DFT results

## alpha′-Ag₃In, +1.6% biaxial strain in the (111) plane, other dimensions held
DFT (PBE) results
remark: doubtful
density of states within about 0.2 eV of the Fermi level: 0.325 states/eV per atom

## Si₄C₃Ge (P3m1, #156)
r²SCAN+rVV10 results
density of states within about 0.2 eV of the Fermi level: 0.192 states/eV per atom

## Pt₅NiGe₃Si (Amm2, #38), -1% uniaxial strain along [100]
DFT (PBEsol) results
density of states within about 0.2 eV of the Fermi level: 0.414 states/eV per atom
energy relative to the unstrained cell: 0.975 meV/atom
uniaxial stress, positive in tension: -2.115 GPa

## CuGeSSe (Pm)
DFT-LDA results
density of states within about 0.2 eV of the Fermi level: 0.426 states/eV per atom

## La₂CoSnO₆ (P4/mmm, #123), at 3 GPa
DFT (PBEsol) results
remark: doubtful: the k-mesh, or the interpolation on it, may be too coarse
density of states within about 0.2 eV of the Fermi level: 0.166 states/eV per atom
spin polarisation near the Fermi level: -16.80 %

## TiTaN₂ (P6̄m2, #187)
SCAN results
density of states within about 0.2 eV of the Fermi level: 0.423 states/eV per atom
mean Fermi velocity: 3.966 10⁵ m/s

## CsC8 (P6/mmm)
DFT (r2SCAN) results
density of states within about 0.2 eV of the Fermi level: 0.212 states/eV per atom

## Sn₂Ge₅C (R3m, #160)
DFT (r2SCAN) results
density of states within about 0.2 eV of the Fermi level: 0.072 states/eV per atom

## ZrTaSi₂ (Pmmn, #59)
DFT-LDA results
density of states within about 0.2 eV of the Fermi level: 0.429 states/eV per atom

## LaSnPt₂ (P4/mmm, #123)
DFT (PBE) results
density of states within about 0.2 eV of the Fermi level: 0.486 states/eV per atom
shear modulus (Hill average): 21.97 GPa
Young's modulus (Hill average): 61.50 GPa
elastic constant C11: 136.1 GPa
elastic constant C12: 90.07 GPa
elastic constant C13: 82.44 GPa

## SnC₇ (Pmm2, #25), at 2 GPa
DFT (PBEsol) results
density of states within about 0.2 eV of the Fermi level: 0.102 states/eV per atom

## Heusler Ni₂MnSb (Fm3̄m, #225)
WC results
density of states within about 0.2 eV of the Fermi level: 0.587 states/eV per atom
mean Fermi velocity: 4.316 10⁵ m/s
spin polarisation near the Fermi level: -10.76 %
largest spin moment on one atom: 3.597 μB

## Re₂SSe₃ (P3m1, #156), on the lattice of W2SSe3
PBE+D3(BJ) results
density of states within about 0.2 eV of the Fermi level: 0.845 states/eV per atom

## WB₄ (Immm, #71), +1.5% biaxial strain in the (001) plane, other dimensions held
DFT (PBE) results
density of states within about 0.2 eV of the Fermi level: 0.087 states/eV per atom

## CSi₉ (I4̄m2, #119)
revTPSS results
remark: doubtful
density of states within about 0.2 eV of the Fermi level: 0.046 states/eV per atom

## TaPdSi4 (F222), at 20 GPa
DFT-LDA results
density of states within about 0.2 eV of the Fermi level: 0.568 states/eV per atom